Calculated properties

Formula  Space group  experimental value  Functional  Result
Nb4 Ni5 Sn5  #82  -  r²SCAN  density 8.01 g cm⁻³; E_compound − E_competing phases -68 meV/atom; atomisation energy per atom 4.93 eV atom⁻¹
As2 Mg2 Sr1  #164  -  r²SCAN  density 3.81 g cm⁻³; E_compound − E_competing phases -126 meV/atom; atomisation energy per atom 3.35 eV atom⁻¹
24R-carborundum  -  SiC (phase not stated): density = 3.21 g/cm³ (pore-free), cohesive energy = 1180 kJ/mol  r²SCAN  density 3.23 g cm⁻³; E_compound − E_competing phases -294 meV/atom; atomisation energy per atom 6.44 eV atom⁻¹
Ir1 Sm3  #62  -  r²SCAN  density 9.37 g cm⁻³; E_compound − E_competing phases 0 meV/atom; total DOS at the Fermi energy 0.96 per eV per atom